Simulation summary

Nb₂Te₃ in P2₁/m by r2SCAN -> calculated band-gap energy 0.00 eV
double perovskite Bi₂MnNiO₆ in P2₁/c by r2SCAN+U -> magnetic moment on the nickel atom 1.66 μB, magnetic moment on the manganese atom 2.73 μB